Q: What does PBEsol give for Sr2MgZr3N6 (space group No. 12) (remark: doubtful: the cell and its end members may not have kept one structure)?
A: The energy of mixing from SrZrN2 and MgZrN2 in the R-3m structure is 65.71 meV/atom.